Calculated properties

Calculations on one Zr atom on free-standing monolayer 1T-PtS2 with one S vacancy in the upper face with rev-vdW-DF2 on r²SCAN+rVV10 geometries (remark: the same calculation in r2SCAN+rVV10 missed its lab check) yield an energy of the transition state for crossing the sheet, with the free atom as zero of -4.57 eV and an energy at the through-sheet saddle point with respect to an adatom on the defect-free sheet of 1.16 eV.
Calculations on one S atom on free-standing monolayer h-BN with a six-atom hole (one ring) whose 6 rim atoms each carry one H with r²SCAN+rVV10 (remark: r2SCAN+rVV10 missed the one such barrier measured; bonds of the sheet break open) yield an energy at the translocation transition state referenced to the gas-phase atom of 0.98 eV and a relative energy of the penetration transition state, pristine-sheet adatom reference of 1.72 eV.
Calculations on one Si atom on free-standing graphene with a trivacancy with rev-vdW-DF2 on r²SCAN+rVV10 geometries (remark: r2SCAN+rVV10 missed the one such barrier measured; bonds of the sheet break open; the top is no saddle, but the path's highest minimum; partly strain, at r2SCAN+rVV10's lattice constant) yield an energy at the translocation transition state referenced to the gas-phase atom of -7.69 eV and a relative energy of the penetration transition state, pristine-sheet adatom reference of -7.01 eV.
Calculations on single Sr atom on suspended single-layer InSe with one V_Se in the top face with RPBE on r²SCAN+rVV10 geometries (remark: the same calculation in r2SCAN+rVV10 missed its lab check) yield an energy of the transition state for crossing the sheet, with the free atom as zero of -0.99 eV and an energy at the through-sheet saddle point with respect to an adatom on the defect-free sheet of -0.08 eV.
With RPBE-D3(0) on r²SCAN+rVV10 geometries, we obtain for a single B atom interacting with a perfect free-standing monolayer of 1H-WSe₂ (remark: r2SCAN+rVV10 missed the one such barrier measured; bonds of the sheet break open; the top is no saddle, but the path's highest minimum; partly strain, at r2SCAN+rVV10's lattice constant) an energy at the translocation transition state referenced to the gas-phase atom of -2.09 eV.
With RPBE on r²SCAN+rVV10 geometries, we obtain for one Re atom on free-standing monolayer 1H-MoSe2 with two neighbouring empty Se columns (remark: the same calculation in r2SCAN+rVV10 missed its lab check; the saddle is unconfirmed) an energy of the transition state for crossing the sheet, with the free atom as zero of -4.38 eV and an energy at the through-sheet saddle point with respect to an adatom on the defect-free sheet of -3.81 eV.